Calculated properties

With r²SCAN, we obtain for SrRuB (space group #129) a relative increase in electrical resistivity with temperature at 300 K of 0.40 % per K, a ρ(77 K) of 2.6 μΩ·cm, a ρ<sub>wire</sub> (8 nm, 300 K, best of three axes) of 24 μΩ·cm, a current-weighted carrier mean free path ℓ (300 K) of 11 nm, a τ<sub>Drude</sub> (300 K) of 21 fs and an electronic thermal conductivity LσT at 300 K (Wiedemann–Franz) of 38 W/(m·K).

Calculations on SrCuSn2 (space group Cmcm) with PBEsol + spin-orbit coupling yield a relative increase in electrical resistivity with temperature at 300 K of 0.34 % per K, a ρ(77 K) of 6.4 μΩ·cm, a ρ<sub>wire</sub> (8 nm, 300 K, best of three axes) of 39 μΩ·cm, a current-weighted carrier mean free path ℓ (300 K) of 7.8 nm, a τ<sub>Drude</sub> (300 K) of 8.7 fs and an electronic thermal conductivity LσT at 300 K (Wiedemann–Franz) of 25 W/(m·K).

With r²SCAN, we obtain for CuGe (space group P63/mmc) a relative increase in electrical resistivity with temperature at 300 K of 0.35 % per K, a ρ(77 K) of 2.0 μΩ·cm, a ρ<sub>wire</sub> (8 nm, 300 K, best of three axes) of 19 μΩ·cm, a current-weighted carrier mean free path ℓ (300 K) of 8.2 nm, a τ<sub>Drude</sub> (300 K) of 6.6 fs and an electronic thermal conductivity LσT at 300 K (Wiedemann–Franz) of 74 W/(m·K).

Calculations on Y<sub>2</sub>HfN<sub>3</sub> (space group #71) with PBEsol + spin-orbit coupling yield a relative increase in electrical resistivity with temperature at 300 K of 0.47 % per K, a ρ(77 K) of 1.0 μΩ·cm, a ρ<sub>wire</sub> (8 nm, 300 K, best of three axes) of 27 μΩ·cm, a current-weighted carrier mean free path ℓ (300 K) of 11 nm, a τ<sub>Drude</sub> (300 K) of 12 fs and an electronic thermal conductivity LσT at 300 K (Wiedemann–Franz) of 50 W/(m·K).

Calculations on V<sub>6</sub>RhGa (space group #200) with r²SCAN yield a relative increase in electrical resistivity with temperature at 300 K of 0.38 % per K, a ρ(77 K) of 10 μΩ·cm, a ρ<sub>wire</sub> (8 nm, 300 K, best of three axes) of 110 μΩ·cm, a current-weighted carrier mean free path ℓ (300 K) of 1.7 nm, a τ<sub>Drude</sub> (300 K) of 6.1 fs and an electronic thermal conductivity LσT at 300 K (Wiedemann–Franz) of 7.6 W/(m·K).

With r²SCAN, we obtain for ScNi<sub>6</sub>P<sub>4</sub> (space group #187) a relative increase in electrical resistivity with temperature at 300 K of 0.38 % per K, a ρ(77 K) of 4.8 μΩ·cm, a ρ<sub>wire</sub> (8 nm, 300 K, best of three axes) of 40 μΩ·cm, a current-weighted carrier mean free path ℓ (300 K) of 5.3 nm, a τ<sub>Drude</sub> (300 K) of 13 fs and an electronic thermal conductivity LσT at 300 K (Wiedemann–Franz) of 21 W/(m·K).

With r²SCAN, we obtain for Hf4AlC2S (space group P-6m2) a relative increase in electrical resistivity with temperature at 300 K of 0.39 % per K, a ρ(77 K) of 2.6 μΩ·cm, a ρ<sub>wire</sub> (8 nm, 300 K, best of three axes) of 32 μΩ·cm, a current-weighted carrier mean free path ℓ (300 K) of 16 nm, a τ<sub>Drude</sub> (300 K) of 25 fs and an electronic thermal conductivity LσT at 300 K (Wiedemann–Franz) of 37 W/(m·K).

With r²SCAN, we obtain for Sr<sub>2</sub>Pd<sub>3</sub>CuGe<sub>4</sub> (space group #115) a relative increase in electrical resistivity with temperature at 300 K of 0.35 % per K, a ρ(77 K) of 6.9 μΩ·cm, a ρ<sub>wire</sub> (8 nm, 300 K, best of three axes) of 47 μΩ·cm, a current-weighted carrier mean free path ℓ (300 K) of 4.3 nm, a τ<sub>Drude</sub> (300 K) of 6.0 fs and an electronic thermal conductivity LσT at 300 K (Wiedemann–Franz) of 21 W/(m·K).

With r²SCAN, we obtain for BaPdSb2 (space group Cmcm) a relative increase in electrical resistivity with temperature at 300 K of 0.34 % per K, a ρ(77 K) of 7.7 μΩ·cm, a ρ<sub>wire</sub> (8 nm, 300 K, best of three axes) of 38 μΩ·cm, a current-weighted carrier mean free path ℓ (300 K) of 8.4 nm, a τ<sub>Drude</sub> (300 K) of 11 fs and an electronic thermal conductivity LσT at 300 K (Wiedemann–Franz) of 20 W/(m·K).

Calculations on calcium-intercalated graphite (CaC<sub>6</sub>) with r²SCAN yield a relative increase in electrical resistivity with temperature at 300 K of 0.44 % per K, a ρ(77 K) of 2.3 μΩ·cm, a ρ<sub>wire</sub> (8 nm, 300 K, best of three axes) of 23 μΩ·cm, a current-weighted carrier mean free path ℓ (300 K) of 7.5 nm, a τ<sub>Drude</sub> (300 K) of 7.3 fs and an electronic thermal conductivity LσT at 300 K (Wiedemann–Franz) of 41 W/(m·K).

Calculations on SrAu<sub>2</sub>Al<sub>2</sub> (space group #129) with r²SCAN yield a relative increase in electrical resistivity with temperature at 300 K of 0.35 % per K, a ρ(77 K) of 4.7 μΩ·cm, a ρ<sub>wire</sub> (8 nm, 300 K, best of three axes) of 32 μΩ·cm, a current-weighted carrier mean free path ℓ (300 K) of 6.1 nm, a τ<sub>Drude</sub> (300 K) of 8.1 fs and an electronic thermal conductivity LσT at 300 K (Wiedemann–Franz) of 30 W/(m·K).

With r²SCAN, we obtain for HfCuSiAs (space group #129) a relative increase in electrical resistivity with temperature at 300 K of 0.40 % per K, a ρ(77 K) of 1.7 μΩ·cm, a ρ<sub>wire</sub> (8 nm, 300 K, best of three axes) of 45 μΩ·cm, a current-weighted carrier mean free path ℓ (300 K) of 19 nm, a τ<sub>Drude</sub> (300 K) of 24 fs and an electronic thermal conductivity LσT at 300 K (Wiedemann–Franz) of 46 W/(m·K).

Calculations on ScTe<sub>4</sub> (space group #124) with PBEsol + spin-orbit coupling yield a relative increase in electrical resistivity with temperature at 300 K of 0.35 % per K, a ρ(77 K) of 10 μΩ·cm, a ρ<sub>wire</sub> (8 nm, 300 K, best of three axes) of 57 μΩ·cm, a current-weighted carrier mean free path ℓ (300 K) of 5.7 nm, a τ<sub>Drude</sub> (300 K) of 9.7 fs and an electronic thermal conductivity LσT at 300 K (Wiedemann–Franz) of 14 W/(m·K).

With r²SCAN, we obtain for Pr3TiSb5 (space group P63/mcm) a relative increase in electrical resistivity with temperature at 300 K of 0.35 % per K, a ρ(77 K) of 11 μΩ·cm, a ρ<sub>wire</sub> (8 nm, 300 K, best of three axes) of 37 μΩ·cm, a current-weighted carrier mean free path ℓ (300 K) of 6.1 nm, a τ<sub>Drude</sub> (300 K) of 8.5 fs and an electronic thermal conductivity LσT at 300 K (Wiedemann–Franz) of 14 W/(m·K).

Calculations on InTi4N2S (space group P-6m2) with r²SCAN yield a relative increase in electrical resistivity with temperature at 300 K of 0.43 % per K, a ρ(77 K) of 2.5 μΩ·cm, a ρ<sub>wire</sub> (8 nm, 300 K, best of three axes) of 40 μΩ·cm, a current-weighted carrier mean free path ℓ (300 K) of 4.9 nm, a τ<sub>Drude</sub> (300 K) of 11 fs and an electronic thermal conductivity LσT at 300 K (Wiedemann–Franz) of 22 W/(m·K).

With r²SCAN, we obtain for La<sub>3</sub>Sn<sub>7</sub> (space group #65) a relative increase in electrical resistivity with temperature at 300 K of 0.34 % per K, a ρ(77 K) of 20 μΩ·cm, a ρ<sub>wire</sub> (8 nm, 300 K, best of three axes) of 86 μΩ·cm, a current-weighted carrier mean free path ℓ (300 K) of 3.4 nm, a τ<sub>Drude</sub> (300 K) of 4.8 fs and an electronic thermal conductivity LσT at 300 K (Wiedemann–Franz) of 8.8 W/(m·K).

With r²SCAN, we obtain for Nb<sub>5</sub>N<sub>6</sub> (space group #193) a relative increase in electrical resistivity with temperature at 300 K of 0.42 % per K, a ρ(77 K) of 17 μΩ·cm, a ρ<sub>wire</sub> (8 nm, 300 K, best of three axes) of 150 μΩ·cm, a current-weighted carrier mean free path ℓ (300 K) of 1.4 nm, a τ<sub>Drude</sub> (300 K) of 4.0 fs and an electronic thermal conductivity LσT at 300 K (Wiedemann–Franz) of 4.7 W/(m·K).

Calculations on YNiGa2 (space group Cmcm) with r²SCAN yield a relative increase in electrical resistivity with temperature at 300 K of 0.36 % per K, a ρ(77 K) of 3.9 μΩ·cm, a ρ<sub>wire</sub> (8 nm, 300 K, best of three axes) of 25 μΩ·cm, a current-weighted carrier mean free path ℓ (300 K) of 8.3 nm, a τ<sub>Drude</sub> (300 K) of 13 fs and an electronic thermal conductivity LσT at 300 K (Wiedemann–Franz) of 32 W/(m·K).

Calculations on CrB-type strontium monogermanide with r²SCAN yield a relative increase in electrical resistivity with temperature at 300 K of 0.35 % per K, a ρ(77 K) of 6.4 μΩ·cm, a ρ<sub>wire</sub> (8 nm, 300 K, best of three axes) of 41 μΩ·cm, a current-weighted carrier mean free path ℓ (300 K) of 12 nm, a τ<sub>Drude</sub> (300 K) of 20 fs and an electronic thermal conductivity LσT at 300 K (Wiedemann–Franz) of 20 W/(m·K).

With r²SCAN, we obtain for Ba<sub>2</sub>Nb<sub>5</sub>O<sub>9</sub> (space group #123) a relative increase in electrical resistivity with temperature at 300 K of 0.45 % per K, a ρ(77 K) of 1.7 μΩ·cm, a ρ<sub>wire</sub> (8 nm, 300 K, best of three axes) of 39 μΩ·cm, a current-weighted carrier mean free path ℓ (300 K) of 14 nm, a τ<sub>Drude</sub> (300 K) of 22 fs and an electronic thermal conductivity LσT at 300 K (Wiedemann–Franz) of 31 W/(m·K).

Calculations on TiIrPtZn (space group #119) with r²SCAN yield a relative increase in electrical resistivity with temperature at 300 K of 0.36 % per K, a ρ(77 K) of 1.6 μΩ·cm, a ρ<sub>wire</sub> (8 nm, 300 K, best of three axes) of 5.9 μΩ·cm, a current-weighted carrier mean free path ℓ (300 K) of 13 nm, a τ<sub>Drude</sub> (300 K) of 18 fs and an electronic thermal conductivity LσT at 300 K (Wiedemann–Franz) of 73 W/(m·K).

Calculations on D019 Ti3In (space group P63/mmc) with r²SCAN yield a relative increase in electrical resistivity with temperature at 300 K of 0.37 % per K, a ρ(77 K) of 9.5 μΩ·cm, a ρ<sub>wire</sub> (8 nm, 300 K, best of three axes) of 58 μΩ·cm, a current-weighted carrier mean free path ℓ (300 K) of 4.1 nm, a τ<sub>Drude</sub> (300 K) of 14 fs and an electronic thermal conductivity LσT at 300 K (Wiedemann–Franz) of 10 W/(m·K).

With r²SCAN, we obtain for BaCuAl<sub>6</sub> (space group #123) a relative increase in electrical resistivity with temperature at 300 K of 0.38 % per K, a ρ(77 K) of 2.3 μΩ·cm, a ρ<sub>wire</sub> (8 nm, 300 K, best of three axes) of 34 μΩ·cm, a current-weighted carrier mean free path ℓ (300 K) of 12 nm, a τ<sub>Drude</sub> (300 K) of 13 fs and an electronic thermal conductivity LσT at 300 K (Wiedemann–Franz) of 42 W/(m·K).

With PBEsol + spin-orbit coupling, we obtain for Heusler MgNi<sub>2</sub>Sb a relative increase in electrical resistivity with temperature at 300 K of 0.34 % per K, a ρ(77 K) of 4.2 μΩ·cm, a ρ<sub>wire</sub> (8 nm, 300 K, best of three axes) of 37 μΩ·cm, a current-weighted carrier mean free path ℓ (300 K) of 6.6 nm, a τ<sub>Drude</sub> (300 K) of 7.8 fs and an electronic thermal conductivity LσT at 300 K (Wiedemann–Franz) of 37 W/(m·K).

Calculations on ZrAl3-type Pd3In (space group I4/mmm) with r²SCAN yield a relative increase in electrical resistivity with temperature at 300 K of 0.35 % per K, a ρ(77 K) of 1.6 μΩ·cm, a ρ<sub>wire</sub> (8 nm, 300 K, best of three axes) of 45 μΩ·cm, a current-weighted carrier mean free path ℓ (300 K) of 37 nm, a τ<sub>Drude</sub> (300 K) of 54 fs and an electronic thermal conductivity LσT at 300 K (Wiedemann–Franz) of 85 W/(m·K).

Calculations on B2 YAg with r²SCAN yield a relative increase in electrical resistivity with temperature at 300 K of 0.34 % per K, a ρ(77 K) of 3.9 μΩ·cm, a ρ<sub>wire</sub> (8 nm, 300 K, best of three axes) of 27 μΩ·cm, a current-weighted carrier mean free path ℓ (300 K) of 7.1 nm, a τ<sub>Drude</sub> (300 K) of 10 fs and an electronic thermal conductivity LσT at 300 K (Wiedemann–Franz) of 40 W/(m·K).

Calculations on SrBi<sub>3</sub> (space group #221) with r²SCAN yield a relative increase in electrical resistivity with temperature at 300 K of 0.34 % per K, a ρ(77 K) of 11 μΩ·cm, a ρ<sub>wire</sub> (8 nm, 300 K, best of three axes) of 57 μΩ·cm, a current-weighted carrier mean free path ℓ (300 K) of 3.2 nm, a τ<sub>Drude</sub> (300 K) of 2.6 fs and an electronic thermal conductivity LσT at 300 K (Wiedemann–Franz) of 17 W/(m·K).

With r²SCAN, we obtain for Pr<sub>3</sub>Cu<sub>4</sub>Sn<sub>4</sub> (space group #71) a relative increase in electrical resistivity with temperature at 300 K of 0.35 % per K, a ρ(77 K) of 5.0 μΩ·cm, a ρ<sub>wire</sub> (8 nm, 300 K, best of three axes) of 36 μΩ·cm, a current-weighted carrier mean free path ℓ (300 K) of 15 nm, a τ<sub>Drude</sub> (300 K) of 22 fs and an electronic thermal conductivity LσT at 300 K (Wiedemann–Franz) of 28 W/(m·K).

Calculations on RhGa<sub>4</sub>Al (space group #140) with r²SCAN yield a relative increase in electrical resistivity with temperature at 300 K of 0.35 % per K, a ρ(77 K) of 10 μΩ·cm, a ρ<sub>wire</sub> (8 nm, 300 K, best of three axes) of 48 μΩ·cm, a current-weighted carrier mean free path ℓ (300 K) of 3.1 nm, a τ<sub>Drude</sub> (300 K) of 5.1 fs and an electronic thermal conductivity LσT at 300 K (Wiedemann–Franz) of 13 W/(m·K).

Calculations on LaIr3B2 (space group P6/mmm) with r²SCAN yield a relative increase in electrical resistivity with temperature at 300 K of 0.35 % per K, a ρ(77 K) of 11 μΩ·cm, a ρ<sub>wire</sub> (8 nm, 300 K, best of three axes) of 50 μΩ·cm, a current-weighted carrier mean free path ℓ (300 K) of 5.0 nm, a τ<sub>Drude</sub> (300 K) of 6.1 fs and an electronic thermal conductivity LσT at 300 K (Wiedemann–Franz) of 14 W/(m·K).

With r²SCAN, we obtain for ZrTi<sub>2</sub>N (space group #65) a relative increase in electrical resistivity with temperature at 300 K of 0.43 % per K, a ρ(77 K) of 1.8 μΩ·cm, a ρ<sub>wire</sub> (8 nm, 300 K, best of three axes) of 30 μΩ·cm, a current-weighted carrier mean free path ℓ (300 K) of 9.8 nm, a τ<sub>Drude</sub> (300 K) of 19 fs and an electronic thermal conductivity LσT at 300 K (Wiedemann–Franz) of 36 W/(m·K).

Calculations on BaRu4P12 (space group Im-3) with r²SCAN yield a relative increase in electrical resistivity with temperature at 300 K of 0.41 % per K, a ρ(77 K) of 7.8 μΩ·cm, a ρ<sub>wire</sub> (8 nm, 300 K, best of three axes) of 160 μΩ·cm, a current-weighted carrier mean free path ℓ (300 K) of 8.9 nm, a τ<sub>Drude</sub> (300 K) of 18 fs and an electronic thermal conductivity LσT at 300 K (Wiedemann–Franz) of 8.4 W/(m·K).